Simulation summary

## MgAuGa (P6̄2m)
PBE results
mean density of states in a window of roughly ±0.4 eV centred on E_F: 0.290 states/eV per atom

## theta-TaN (P6̄m2)
r2SCAN results
mean density of states in a window of roughly ±0.4 eV centred on E_F: 0.037 states/eV per atom

## CoPtSi2 (Pmc21), In substituting for Si (next to 4 Co, 2 Pt and 2 Si), 25% In
PW91 results
mean density of states in a window of roughly ±0.4 eV centred on E_F: 0.491 states/eV per atom

## ordered Sn₀.₁₂₅Ge₀.₂₅Si₀.₆₂₅ (P3m1)
TPSS results
mean density of states in a window of roughly ±0.4 eV centred on E_F: 0.103 states/eV per atom

## LiAg (P4/mmm)
LDA results
remark: doubtful
mean density of states in a window of roughly ±0.4 eV centred on E_F: 0.257 states/eV per atom

## ordered Ta₀.₂₅Nb₀.₇₅N (P6̄m2)
WC results
mean density of states in a window of roughly ±0.4 eV centred on E_F: 0.201 states/eV per atom

## LaPt₅ (P6/mmm)
vdW-DF-cx results
mean density of states in a window of roughly ±0.4 eV centred on E_F: 0.685 states/eV per atom

## Nb3W2C2N3 (P3m1)
vdW-DF results
mean density of states in a window of roughly ±0.4 eV centred on E_F: 0.167 states/eV per atom

## TiMoS₂Se₂ (P3m1)
r2SCAN+rVV10 results
mean density of states in a window of roughly ±0.4 eV centred on E_F: 0.272 states/eV per atom

## FeCoNi (P3m1)
LDA results
mean density of states in a window of roughly ±0.4 eV centred on E_F: 1.359 states/eV per atom
spin polarization near the Fermi level: -33.61 %
largest on-site spin moment: 2.250 μB

## Ti3Se4Te2 (P-3m1), As substituting for Te, 1 in 8
r2SCAN+rVV10 results
mean density of states in a window of roughly ±0.4 eV centred on E_F: 0.346 states/eV per atom

## HfCoNiSi₂ (I4̄m2), gold replacing cobalt (Au_Co), 20% Au doping
PBE results
mean density of states in a window of roughly ±0.4 eV centred on E_F: 0.553 states/eV per atom
spin polarization near the Fermi level: -5.55 %
largest on-site spin moment: 0.549 μB

## Cd₃GeS₄ (R3m), gallium replacing germanium (Ga_Ge), substitution level 1/4
PBEsol results
mean density of states in a window of roughly ±0.4 eV centred on E_F: 0.102 states/eV per atom

## SnC (Fm-3m)
PBEsol results
remark: doubtful
mean density of states in a window of roughly ±0.4 eV centred on E_F: 0.373 states/eV per atom

## BaSn₅ (P6/mmm), germanium replacing tin (Ge_Sn) (4-fold site), 20% Ge doping
r2SCAN results
mean density of states in a window of roughly ±0.4 eV centred on E_F: 0.443 states/eV per atom

## sudburyite (PdSb) (P6₃/mmc), platinum replacing palladium (Pt_Pd), substitution level 1/16
optB86b-vdW results
mean density of states in a window of roughly ±0.4 eV centred on E_F: 0.468 states/eV per atom

## ordered SrNiSi₀.₅Ge₀.₅ (Pmm2), neutral vacancy on the nickel sublattice (V_Ni) (next to 1 Ge and 2 Si), supercell of 24 atoms
PBEsol results
mean density of states in a window of roughly ±0.4 eV centred on E_F: 0.781 states/eV per atom

## Si₄CGe₃ (P1)
GFN1-xTB (tight binding) results
mean density of states in a window of roughly ±0.4 eV centred on E_F: 0.101 states/eV per atom

## rock-salt YSe (Fm3̄m)
rSCAN results
mean density of states in a window of roughly ±0.4 eV centred on E_F: 0.475 states/eV per atom

## ScInAlAs₃ (P3m1)
PBEsol results
mean density of states in a window of roughly ±0.4 eV centred on E_F: 0.304 states/eV per atom

## TiLi (P4/nmm)
PBEsol results
mean density of states in a window of roughly ±0.4 eV centred on E_F: 0.762 states/eV per atom

## SbVSe₄ (P6̄m2), tungsten replacing vanadium (W_V), +2% biaxial strain in the (0001) plane (indexed on the ordered cell), 1 in 4
rev-vdW-DF2 results
mean density of states in a window of roughly ±0.4 eV centred on E_F: 0.590 states/eV per atom
spin polarization near the Fermi level: -11.30 %
largest on-site spin moment: 0.670 μB

## TaWMoS₆, neutral vacancy on the sulfur sublattice (V_S) (next to 1 Ta and 2 W) in a sheet, supercell of 27 atoms
optB88-vdW results
mean density of states in a window of roughly ±0.4 eV centred on E_F: 0.433 states/eV per atom

## ordered Ta₀.₅Nb₀.₅MoAl₆ (Pmmm), neutral vacancy on the aluminum sublattice (V_Al) (site 2 of 6), supercell of 32 atoms
PBEsol results
mean density of states in a window of roughly ±0.4 eV centred on E_F: 0.341 states/eV per atom

## HfTi3N4 (Pm-3m)
PBE results
mean density of states in a window of roughly ±0.4 eV centred on E_F: 0.419 states/eV per atom

## NiCuAl (P3m1)
PBEsol results
mean density of states in a window of roughly ±0.4 eV centred on E_F: 0.578 states/eV per atom

## ZrMoS4 (P-6m2), neutral Mo-on-S antisite (next to 3 Mo), 24-atom cell
optB88-vdW results
remark: doubtful: the average over energy may be far from the value at the Fermi level itself, and can even change the other way
mean density of states in a window of roughly ±0.4 eV centred on E_F: 0.496 states/eV per atom

## ordered InP₀.₅Sb₀.₅ (R3̄m), tin replacing antimony (Sn_Sb), 14.3% Sn doping
PBE results
mean density of states in a window of roughly ±0.4 eV centred on E_F: 0.463 states/eV per atom

## A15 Mo₃Al, germanium replacing aluminum (Ge_Al), substitution level 1/8
PBE results
mean density of states in a window of roughly ±0.4 eV centred on E_F: 0.472 states/eV per atom

## Ti2C (Fd-3m)
RPBE results
mean density of states in a window of roughly ±0.4 eV centred on E_F: 0.562 states/eV per atom

## FeCo2NiB4 (Amm2), neutral B vacancy (next to 2 B, 4 Co and 3 Ni), 24-atom cell
r2SCAN results
remark: doubtful
mean density of states in a window of roughly ±0.4 eV centred on E_F: 0.436 states/eV per atom
spin polarization near the Fermi level: -9.47 %
cell spin magnetic moment: 0.705 μB
largest on-site spin moment: 1.387 μB

## C15 Laves phase BaPd₂
RPBE results
mean density of states in a window of roughly ±0.4 eV centred on E_F: 0.302 states/eV per atom